crystal, case, method, remark, total number of ruptured back bonds in the cell
reorganized amorphous SiO2 surface with free OH sites after HF adsorption to a coverage of 1.4 nm⁻², 1.45 nm² cell, r2SCAN+rVV10, "a rebuilt layer, which a real surface needn't reach; one patch of a glass that a learned potential made", 6